| Compound | Theory | Remark | Result |
|---|---|---|---|
| GaP(110) [F4̄3m]/BP(110) [F4̄3m] interface | r²SCAN+rVV10 | - | ideal work of separation 1.83 J m-2; d_min (film–substrate) 1.94 Å; interface dipole barrier -0.712 eV |
| BaO₂H₂(001) [P2₁/c]/CaMg₂Sb₂(0001) [P3̄m1] interface, coincidence cell 2 | r²SCAN+rVV10 | - | ideal work of separation 0.987 J m-2; d_min (film–substrate) 2.01 Å; interface dipole barrier -2.47 eV |
| Cu₃Al(100) [Pmmn]/W(110) [Im3̄m] interface | r²SCAN+rVV10 | - | ideal work of separation 4.19 J m-2; d_min (film–substrate) 2.49 Å; work function of Cu₃Al minus that of W -0.103 eV |
| Pt(100) [Fm3̄m]/BaCO₃(101) [Pnma] interface | r²SCAN+rVV10 | this method failed a lab check: work of separation | ideal work of separation 0.750 J m-2 |
| Pa(101) [I4/mmm]/Cu(100) [Fm3̄m] interface | r²SCAN+rVV10 | - | ideal work of separation 3.28 J m-2; d_min (film–substrate) 2.78 Å; work function of Pa minus that of Cu -0.976 eV |
| AuSn₄(010) [Ccce]/HfGeO₄(112) [I4₁/a] interface | r²SCAN+rVV10 | this method failed a lab check: work of separation | ideal work of separation 1.19 J m-2 |
| ZnO(112̄0) [P6₃mc]/SnWO₄(010) [Pnna] interface | r²SCAN+rVV10 | - | ideal work of separation 0.867 J m-2; d_min (film–substrate) 2.15 Å; interface dipole barrier 0.697 eV |
| SrTiO₃(100) [Pm3̄m]/Sr₂ZnN₂(001) [I4/mmm] interface | r²SCAN+rVV10 | - | ideal work of separation 3.28 J m-2; d_min (film–substrate) 2.05 Å; interface dipole barrier 3.80 eV |
| Au(111) [Fm3̄m]/Mg₄Ta₂O₉(0001) [P3̄c1] interface | r²SCAN+rVV10 | this method failed a lab check: work of separation | ideal work of separation 0.844 J m-2 |
| MgBe₂N₂(101̄1) [P3̄m1]/CuBSe₂(110) [I4̄2d] interface | r²SCAN+rVV10 | - | ideal work of separation 0.376 J m-2; d_min (film–substrate) 2.86 Å; interface dipole barrier 0.00270 eV |
| P4/mmm TiAl(110) on I4/mmm Sr3Ti2O7(001) | r²SCAN+rVV10 | this method failed a lab check: work of separation | ideal work of separation 2.01 J m-2 |
| Nb(110) [Im3̄m]/Sc₂S₃(001) [Fddd] interface | r²SCAN+rVV10 | this method failed a lab check: work of separation | ideal work of separation 2.01 J m-2 |
| Bi₂Te₃(0001) [R3̄m]/Fe₂O₃(0001) [R3̄c] interface | r²SCAN+rVV10 | - | ideal work of separation 0.535 J m-2; d_min (film–substrate) 2.68 Å; interface dipole barrier 0.0841 eV |
| Fe(110) [Im3̄m]/HfO₂(101) [P4₂/nmc] interface, coincidence cell 3 | r²SCAN+rVV10 | this method failed a lab check: work of separation | ideal work of separation 1.73 J m-2 |
| Fm-3m LiI(100) on I-4 ZnIn2Te4(100) | r²SCAN+rVV10 | - | ideal work of separation 0.177 J m-2; d_min (film–substrate) 3.01 Å; interface dipole barrier 0.0323 eV |
| Pt(100) [Fm3̄m]/Cu₂S(101) [P4₃2₁2] interface | r²SCAN+rVV10 | this method failed a lab check: work of separation | ideal work of separation 2.82 J m-2 |
| CoPt(101) [P4/mmm]/TiSi₂(001) [Fddd] interface | r²SCAN+rVV10 | - | ideal work of separation 4.47 J m-2; d_min (film–substrate) 2.38 Å; work function of CoPt minus that of TiSi₂ 1.35 eV |
| PdS(001) [P4₂/m]/GeTe(100) [Fm3̄m] interface | r²SCAN+rVV10 | - | ideal work of separation 1.24 J m-2; d_min (film–substrate) 2.34 Å; interface dipole barrier 0.576 eV |
| ZrAl₃(001) [I4/mmm]/SrZrO₃(010) [Pnma] interface | r²SCAN+rVV10 | this method failed a lab check: work of separation | ideal work of separation 1.78 J m-2 |
| Pnma TiSi(001) on Cmce LaOS(111) | r²SCAN+rVV10 | this method failed a lab check: work of separation | ideal work of separation 1.58 J m-2 |
| Rb₂HgO₂(101) [I4/mmm]/SnO₂(100) [P4₂/mnm] interface, coincidence cell 3 | r²SCAN+rVV10 | - | ideal work of separation 0.382 J m-2; d_min (film–substrate) 2.99 Å; interface dipole barrier -2.84 eV |
| SrGa₄O₇(110) [C2/c]/BaO₂(001) [I4/mmm] interface | r²SCAN+rVV10 | - | ideal work of separation 1.09 J m-2; d_min (film–substrate) 1.89 Å; interface dipole barrier 1.02 eV |
| VN(100) [Fm3̄m]/TiSi₂(111) [Fddd] interface | r²SCAN+rVV10 | - | ideal work of separation 1.25 J m-2; d_min (film–substrate) 1.78 Å; work function of VN minus that of TiSi₂ -0.884 eV |
| Fm-3m Cu(111) on C2/c Y2SiO5(20-1) | r²SCAN+rVV10 | this method failed a lab check: work of separation | ideal work of separation 0.967 J m-2 |